First-principles data

Within PBEsol ΔSCF on r2SCAN+rVV10 geometries, an Al atom (in CH4AlO; bonded to O and C, and to 2 O of the surface) of the adsorbed product of the step O-AlMe2* + H2O → O-AlMe(OH)* + CH4 (earlier: AlMe3 monomer binds at O-H and loses Me as CH4) on hydroxyl-terminated α-Al2O3(0001) at a bridging OH coverage of 15.3 nm⁻² (adsorbed at an areal density of 0.73/nm²) (remark: not checked against measurements; the product may have lower forms) is found to have an Al 2p3/2 binding energy shift relative to Al bonded to 3 C in gas-phase trimethylaluminum of -2.13 eV.